We ran PET-OMAD-S (machine-learned potential) on LaYGaSi (F-43m) (remark: without LO-TO splitting) and found that its maximum zone-center phonon frequency (no LO-TO splitting) is 218 1/cm.
When Li2TlAsI6 (R-3) (+1% uniaxial strain along [0001]) is calculated with PBEsol, the calculated minimum direct energy gap is 1.934 eV.
When V6NiPt (Pm-3) is calculated with HSE06, the E_form is -0.3 eV per atom.
When ZrCu2Ga (P4/mmm) is calculated with PBEsol, the product of resistivity and electron mean free path, averaged over directions is 8.608 10⁻¹⁶ Ω m², the ρλ figure of merit for basal-plane transport is 12.45 10⁻¹⁶ Ω m², the ρλ along the c-axis is 5.325 10⁻¹⁶ Ω m², the polycrystalline Poisson's ratio ν (Hill average) is 0.341, the polycrystalline longitudinal elastic wave velocity vl is 4.924 km s⁻¹ and the transverse wave speed cT in a polycrystalline solid is 2.417 km s⁻¹.
We ran r2SCAN on Mn4Pd3Fe (P4/mmm) and found that its V/N is 15 Å³/atom.
We ran LAK on MgHg3S2Te2 (Amm2) (remark: doubtful: it includes the strain energy of another functional's geometry) and found that its E_form is -0.3 eV per atom.
When 2H-WTe2 (P63/mmc) (+0.8% biaxial strain in the (0001) plane) is calculated with LDA, the V/N is 24 Å³/atom.
When ZnSiPSb (I212121) is calculated with ωB97X, the calculated energy band gap is 5.2 eV.
When Mo5Sn (P2/m) is calculated with LDA, the V/N is 16 Å³/atom.
We ran PET-OMAD-S (machine-learned potential) on In7N3As3Sb (Imm2) (-1.6% uniaxial strain along [001]) (remark: without LO-TO splitting) and found that its maximum zone-center phonon frequency (no LO-TO splitting) is 486 1/cm.
When B3 beryllium sulfide (-0.5% biaxial strain in the (111) plane) is calculated with PET-OMat-S (machine-learned potential), the V/N is 14 Å³/atom.
When NaInAs2O7 (C2) is calculated with WC (remark: doubtful), the orientationally averaged effective hole mass (harmonic average) is 3.008 m₀.
When K2Ag2ThS4 (C2/m) is calculated with PBEsol, the V/N is 24 Å³/atom.
We ran r2SCAN on MgSrAu2Zn2 (P-3m1) and found that its crystallographic density Dx is 8.363 g/cm3, its mean nearest-neighbor separation is 2.781 Å, its lattice parameter a is 4.483 Å, its c is 7.262 Å and its Sr-site bond length averaged over the 14 nearest neighbours is 3.455 Å.
When Zr2AgIn (Pmmm) is calculated with HISS, the calculated energy band gap is 0.0 eV.
We ran r2SCAN on Sn3SiGe4 (Amm2) (+1% biaxial strain in the (100) plane, other dimensions held) and found that its calculated energy band gap is 0.0 eV.
We ran BEEF-vdW on NiPdAu2Sn8 (I4/mmm) and found that its N(E) within ~0.4 eV of EF is 0.502 states/eV per atom.
We ran PBEsol on HSE06 bands with spin–orbit coupling on ordered Ba0.5Sr0.5Te (P4/mmm) (-1% uniaxial strain along [001]) and found that its 300 K electron mobility averaged over x, y and z is 53.48 cm² V⁻¹ s⁻¹, its electron mobility μe in the loading direction at T = 300 K is 49.45 cm² V⁻¹ s⁻¹ and its mean electron mobility transverse to the applied stress at 300 K is 55.50 cm² V⁻¹ s⁻¹.
We ran PBEsol on WMo2Ru2 (Fmm2) and found that its V/N is 15 Å³/atom.
When Si2TiS3Se3 (P3m1) is calculated with r2SCAN+D3(BJ) (remark: without LO-TO splitting), the maximum zone-center phonon frequency (no LO-TO splitting) is 530 1/cm.
We ran HSE06 on Ag4SnSb (P4mm) and found that its V/N is 21 Å³/atom.
We ran r2SCAN+D3(BJ) on Al2Se5 (C2/m) (-3% uniaxial strain along [010]) and found that its lattice parameter a is 12.82 Å, its b-axis lattice constant is 3.661 Å, its c is 9.143 Å, its crystallographic density Dx is 4.340 g/cm3, its mean nearest-neighbor separation is 2.403 Å and its d_min(Se–first shell) is 2.333 Å.
When Al2BPAs2 (P3m1) (+0.5% biaxial strain in the (0001) plane) is calculated with r2SCAN, the perpendicular strain ε⊥ along the (0001) normal is -0.212 %.
When Zr3Si4C7 (R3m) is calculated with PBEsol, the E_form is 0.0 eV per atom.